When the (311) surface of La3Sb [Pm-3m] (8.9 Å film) is calculated with PET-OMAD-S (machine-learned potential), the surface energy is 0.71 J/m2.
We ran r2SCAN+SOC on La₃Bi₇ intermetallic [Cmmm] and found that its theoretical band gap is 0.00 eV.
We ran PBEsol on HgAsP [R3m] and found that its volume is 23.6 Å³/atom.
We ran PBEsol on the barium molybdenum telluride BaMo₃Te₃ [P6₃/m] and found that its density of states within about 0.4 eV of the Fermi level is 0.553 states/eV per atom, its shear modulus (Hill average) is 32.37 GPa, its Young's modulus (Hill average) is 81.55 GPa, its elastic constant C11 is 72.49 GPa, its elastic constant C12 is 35.11 GPa and its elastic constant C13 is 35.26 GPa.
We ran r²SCAN on the (110) surface of CsPdBr3 [C2/c] (19.0 Å film) and found that its ionization energy is 5.33 eV.
We ran PBEsol on the (100) surface of Ag8As [I4/mmm] (8.7 Å film) and found that its work function is 4.43 eV.
When Zr₆C₃N₂ [C2/m] is calculated with r²SCAN, the theoretical band gap is 0.00 eV.
When Al substituting for Mn in MnBiAsO5 [P-1] (1 in 4) is calculated with PBEsol (remark: doubtful: the moment doesn't fit the electron count, so bands are partly filled on this k-mesh), the net spin moment of the cell is 4.667 μB and the largest spin moment on one atom is 4.180 μB.
We ran r2SCAN+D3(BJ)-ATM+SOC on the (100) facet of yttrium bismuth selenide Y₅Bi₄Se [I4/m] (slab thickness = 14.5 Å) and found that its density of states within about 0.2 eV of the Fermi level is 0.254 states/eV per atom.
When the (110) surface of AgIn4 [I4/mmm] (9.3 Å film) is calculated with WC, the work function is 3.86 eV.
When FrAgSnCl₅F [P1] is calculated with HISS, the shear modulus (Hill average) is 4.09 GPa, the Young's modulus (Hill average) is 10.85 GPa, the highest zone-centre vibration of the computed cell is 520.5 cm⁻¹, the energy of mixing from FrAgSnF6 and FrAgSnCl6 in the P312 structure is -11.36 meV/atom, the Poisson's ratio (Hill average) is 0.324 and the longitudinal speed of sound in a polycrystal is 2.066 km/s.
When Ti₃Mn₃Cr₂ intermetallic [R3̄m] is calculated with PBEsol, the density of states within about 0.4 eV of the Fermi level is 0.995 states/eV per atom and the energy of mixing from Ti3Cr5 and Ti3Mn5 in the Im-3m structure is -65.06 meV/atom.
When the (110) surface of Sc3AuAl2 [P4/mmm] (4.8 Å film) is calculated with AM05, the density of states within about 0.2 eV of the Fermi level is 1.166 states/eV per atom.
We ran HSE12s on ordered Cu₂GeSe₂.₅S₀.₅ [P1] and found that its mean electron mass is 0.13 m_e.
When the (0001) facet of scandium iron germanide ScFe₆Ge₄ [R3̄m] (slab thickness = 13.1 Å) is calculated with r2SCAN+rVV10 (remark: not the ground state), the theoretical band gap is 0.00 eV.
When stannic oxide [Fd3̄m] is calculated with LAK, the theoretical band gap is 2.73 eV. As measured, SnO2 (P42/mnm) has a band gap of 3.47 eV (298 K).